| Crystal | Symmetry | System | Method | Remark | Result |
|---|---|---|---|---|---|
| CaS₂C₂O₆F₆ | R3̄ | two-dimensional (2D) nanosheet, 2-layer-thick film | optB86b-vdW | - | EA 1.5 eV |
| (010)-oriented La₂CoAg surface | P2₁/m | 6.7 Å thin film | DFT-PBEsol | - | work function Φ 2.8 eV |
| BaMgCuAs₂ | I4̄m2 | - | DFT-r2SCAN | - | density of electronic states g(E) within roughly 0.4 eV on either side of the Fermi level 0.467 states/eV per atom |
| CoNiCu₂ | P3m1 | - | SevenNet-l3i5 (machine-learned potential) | - | enthalpy of formation 0.0 eV per atom |
| Ti₃Se₅ | P1̄ | neutral Ti-site vacancy (VTi) (site 4 of 4), simulation box of 32 atoms | r2SCAN-L | - | density of electronic states g(E) within roughly 0.4 eV on either side of the Fermi level 0.537 states/eV per atom |
| HMnNiO₃ | Cmc2₁ | neutral Li at an interstitial site (Liᵢ), supercell size: 24 atoms, reference: pure elements | GAM | doubtful: it includes the strain energy of another functional's geometry | formation energy E_f -0.2 eV |
| CaMg4Rh | Pmma | neutral Ca-on-Rh antisite, 48-atom cell, from the pure elements | SevenNet-0 (machine-learned potential) | - | formation energy E_f 2.6 eV |
| (0001)-oriented Mg₂PdAl surface | P6₃/mmc | 17.2 Å thin film | DFT-PBEsol | - | density of electronic states g(E) within roughly 0.2 eV on either side of the Fermi level 0.317 states/eV per atom |